Computed values

DFT (r2SCAN) predicts that MgHgSeTe (R3m) (uniaxially strained by -3% along [1-100]) (remark: without LO-TO splitting) has a maximum zone-center phonon frequency (no LO-TO splitting) of 253 cm-1.
SevenNet-l3i5 (machine-learned potential) gives cubic CsPbBr3 (Pm-3m) (-2.4% uniaxial strain along [111], other dimensions held) (remark: without LO-TO splitting) a maximum zone-center phonon frequency (no LO-TO splitting) of 87 cm-1.
DFT-LDA gives AlBN2 (P-6m2) (remark: without LO-TO splitting) a maximum zone-center phonon frequency (no LO-TO splitting) of 1257 cm-1.
MACE-MPA-0 (machine-learned potential) gives titanium molybdenum boride (TiMoB4) (Pmmm) (remark: without LO-TO splitting) a maximum zone-center phonon frequency (no LO-TO splitting) of 837 cm-1.